Calculated properties

crystal & system & functional & remark & Hf 4f7/2 core-electron binding energy (CEBE) from the adsorbate-free substrate's vacuum level on a scale anchored to one measured line [eV] \\
\hline
hydroxylated monoclinic HfO$_2$(-111) surface (2.3 terminal OH/nm², 2.3 bridging OH/nm²) & surface Hf atom (bonded to 6 O, and to N of the adsorbate; 1.8 Å below the adsorbate-free surface's top heavy atom) beside the adsorbed product of the step O-Hf(C5H5)(NMe2)2* + H2O → O-Hf(C5H5)(NMe2)(OH)* + HNMe2 (earlier: HfCp(NMe2)3 binds at O-H and loses NMe2 as HNMe2), coverage = 0.76/nm2 & PBEsol ΔSCF on r2SCAN+rVV10 geometries & its lab check passed, but had no case like this; its calibration, in a metal, may not carry over; the product may have lower forms; less sure for a transition metal in a compound & 21.00 \\
α-cristobalite SiO$_2$ (101) with silanol number α$_{OH}$ = 4.9 nm⁻² (single silanols) & Hf atom (in C7H11HfN; bonded to N and 5 C, and to 2 O of the surface) of the adsorbed product of the step O-Hf(C5H5)(NMe2)2* + H → O-Hf(C5H5)(NMe2)* + HNMe2 (earlier: HfCp(NMe2)3 binds at O-H and loses NMe2 as HNMe2), coverage = 0.61/nm2 & r2SCAN ΔSCF on r2SCAN+rVV10 geometries & its lab check passed, but had no case like this; its calibration, in a metal, may not carry over; the product may have lower forms; about the mean of a spin-split line; less sure for a transition metal in a compound & 20.72 \\